DFT results

Ba2ZrS4 [I4/mmm]; r2SCAN; net magnetic moment μ: 0.00 μB/atom
KLi4ScS4 [R3m]; r2SCAN; net magnetic moment μ: 0.00 μB/atom
Ca$_2$FeTeCl$_4$ [P-3m1]; r2SCAN+U+rVV10; net magnetic moment μ: 0.00 μB/atom
TlSnF$_3$ [Cm]; PBEsol; net magnetic moment μ: 0.00 μB/atom
MnIr2Se4 [Fd-3m]; r2SCAN+rVV10; net magnetic moment μ: 0.00 μB/atom
YMn8Fe4 [Cm]; r2SCAN; net magnetic moment μ: 0.11 μB/atom
SrAu [Pm-3m]; PBE; net magnetic moment μ: 0.00 μB/atom
ScRhPdSb [F-43m]; r2SCAN; net magnetic moment μ: 0.00 μB/atom
AgTaF$_6$ [Fm-3m]; PBE; net magnetic moment μ: 0.00 μB/atom
Cs$_4$BiBr$_3$ [C2/m]; HSE06+D3; net magnetic moment μ: 0.00 μB/atom
Li7V2F11 [C2/m]; r2SCAN+U; net magnetic moment μ: 0.00 μB/atom
W$_9$Os$_2$C$_7$ [R-3m]; r2SCAN; net magnetic moment μ: 0.00 μB/atom
anti-Ruddlesden–Popper Ba4As2O [I4/mmm]; HSE06; net magnetic moment μ: 0.00 μB/atom
BaNiC$_2$ [I-4m2]; r2SCAN+rVV10; net magnetic moment μ: 0.00 μB/atom
Li$_2$PtS$_3$ [C2/m]; r2SCAN+rVV10; net magnetic moment μ: 0.00 μB/atom
La$_3$Sn [Pm-3m]; PBE; net magnetic moment μ: 0.00 μB/atom